First-principles data

| crystal | symmetry | system | functional | remark | result |
|---|---|---|---|---|---|
| ScInN2 | C2/m | - | r2SCAN+rVV10 | doubtful | orientationally averaged effective hole mass (harmonic average) 0.721 m_e |
| CdZnGa4O8 | F-43m | - | DFT (PBEsol) | doubtful | orientationally averaged effective hole mass (harmonic average) 2.086 m_e |
| Sn2GeSeTe2 | P3m1 | - | GLLB-SC | - | orientationally averaged effective hole mass (harmonic average) 0.088 m_e |
| GaAlS3 | Cc | -1.5% biaxial strain in the (001) plane | GLLB-SC | doubtful | orientationally averaged effective hole mass (harmonic average) 1.081 m_e |
| spinel Y2CdS4 | Fd-3m | -1.5% biaxial strain in the (001) plane | DFT (r2SCAN) | - | orientationally averaged effective hole mass (harmonic average) 0.579 m_e; E_strain 2.771 meV/atom; average in-plane normal stress (+ tensile, − compressive) -1.175 GPa |
| orthorhombic tridymite (SiO2) | C2221 | +3% uniaxial strain along [010] | DFT (PBEsol) | - | orientationally averaged effective hole mass (harmonic average) 4.308 m_e; E_strain 2.546 meV/atom; axial stress under uniaxial loading (tensile positive) 2.050 GPa |
| Pb2HfTiO6 | P4/mmm | - | DFT (PBEsol) | - | orientationally averaged effective hole mass (harmonic average) 0.426 m_e |
| AlB5P6 | P-62m | - | PBE+D3 | doubtful | orientationally averaged effective hole mass (harmonic average) 0.387 m_e |